Calculated properties

formula  symmetry  case  method  V/N [Å³ per atom]
tetragonal SrSc2PbO6  #123  under 2 GPa pressure  r2SCAN  13.7
tetragonal GaPSe4  #82  (001)-plane biaxial strain: -1.2%  PBE  27.5
tetragonal ordered Hf0.25Zr0.5Ti0.25O2  #82  +1% uniaxial deformation along [110]  MACE-MPA-0 (machine-learned potential)  11.4
orthorhombic BaSr2Ti3O9  #65  (001)-plane biaxial strain: +2%  rigid-ion Morse (force field)  12.6